DFT results

rev-vdW-DF2 predicts that HCO adsorbed on Mo(111) has a q_ads (Bader) of -0.99 e, an adsorbate-induced work function change, one adsorbate per 1.2 nm² of 0.15 eV and a highest-frequency harmonic mode of the adsorbate of 2050 cm-1. rev-vdW-DF2 predicts that a single Ir adatom on Ir(111) with I preadsorbed at 2.9 × 10¹⁴ atoms/cm² (1.03 nm² cell) has a q_ads (Bader) of -0.08 e, a change in work function due to adsorption of 0.25 eV and a highest-frequency harmonic mode of the adsorbate of 137 cm-1.